Q: What does r2SCAN molecular dynamics give for one impact of a neutral 25 eV H atom on clean (-111) surface of monoclinic HfO2 (incident along the normal, on a line that passes 0.80 Å from O 1.2 Å below the top and 1.59 Å from Hf 1.2 Å below the top, slab at 0 K) (remark: not checked against measurements; the error in the total energy is over a tenth of the energy lost; the slab is thin for this impact; one trajectory, not a mean)?
A: The kinetic energy of the transmitted H is 23.54 eV and the share of its energy that the transmitted H keeps is 94.2 %.